Simulation summary

We ran r²SCAN ΔSCF on r²SCAN+rVV10 geometries on a surface Mo atom (bonded to 10 Mo, and to Al of the adsorbate; level with the adsorbate-free surface's top heavy atom) beside reacted AlMe2Cl (split into C2H6Al (on Mo) and Cl (on Mo)) on bare (110)-oriented molybdenum surface (coverage 0.89 × 10¹⁴ cm⁻²) (remark: its lab check passed, but had no case like this; other products may be lower) and found that its binding energy Eb of the molybdenum 3d5/2 level with respect to the Fermi energy after calibration to one experimental line is 227.61 eV, its Mo 3d5/2 binding energy shift relative to the substrate peak is -0.29 eV, its Mo 3d5/2 initial-state shift vs. the substrate line is -0.22 eV and its screening component of the substrate-referenced molybdenum 3d5/2 binding-energy shift is -0.07 eV.